Computed values

We ran PW91 on TiSnO4 [P21/c] (remark: doubtful: it includes the strain energy of another functional's geometry) and found that its energy of mixing from SnO2 and TiO2 in the Pa-3 structure is 6.213 meV/atom.